DFT results

Within r2SCAN, for the best-conducting or the mean polarisation, rhombohedral Pd3Po2 (space group R32, no. 155) is found to have a lowest plasmon energy (best-conducting or mean polarization) of 13.07 eV.

tetragonal AlLiSb4Sn2 (space group I-4, no. 82) was studied in r2SCAN+rVV10, where its enthalpy of formation equals -0.15 eV atom⁻¹.

NaSr2SbS4 (space group Cm) was studied in r2SCAN+rVV10, where its enthalpy of formation equals -1.64 eV atom⁻¹.

Within DFT-PBEsol, tetragonal HgPPd5 (space group P4/mmm, no. 123) is found to have an enthalpy of formation of -0.43 eV atom⁻¹.

orthorhombic As2HNa5 (space group Amm2, no. 38) was studied in r2SCAN with independent particles and r2SCAN's gap, where absorption reaches 1 per μm, where its photon energy at which the absorption coefficient reaches 1 μm⁻¹ equals 1.03 eV.

trigonal BaLiO4P (space group P31c, no. 159) was studied in hybrid DFT (HSE06), where its theoretical energy gap equals 6.37 eV.

Within isotropic Eliashberg theory in PBEsol, ZrTcSi (space group P-62m) is found to have a superconducting transition temperature from isotropic Eliashberg theory of 0.0 K.

trigonal HK3 (space group P-3m1, no. 164) was studied in DFT (r2SCAN), where its line resistivity at 8 nm linewidth and 300 K (square cross-section, r2SCAN) equals 25.8 μΩ-cm.